First-principles data

crystal; system; method; remark; result
a-SiO2 (normal density, bond-switching model); one H2O molecule; transition-state theory on PBE0-D3(BJ) on r²SCAN+rVV10 geometries; "not checked against measurements; the glass is a bond-switching model; uncertain by an order of magnitude or more; a real film may be far more permeable; in some cells a lower path may be missing"; "log10 of the permeation coefficient in mol/(m·s·Pa) (low-pressure limit, 200 °C, median of 5 cells) -18.3; log10 of the permeation coefficient in mol/(m·s·Pa) (low-pressure limit, 400 °C, median of 5 cells) -17.4; log10 of the permeation coefficient in mol/(m·s·Pa) (low-pressure limit, 900 °C, median of 5 cells) -16.3"
CH2-bridged OSG (SiCOH) with CH2 at 25% of the bridging sites (modeled as Si32C16O48H32); one H2O molecule; transition-state theory on rev-vdW-DF2 on r²SCAN+rVV10 geometries; "not checked against measurements; the glass is a bond-switching model; uncertain by an order of magnitude or more; a real film may be far more permeable"; "log10 of the permeation coefficient in mol/(m·s·Pa) (low-pressure limit, 200 °C, median of 5 cells) -17.5; log10 of the permeation coefficient in mol/(m·s·Pa) (low-pressure limit, 400 °C, median of 5 cells) -16.6"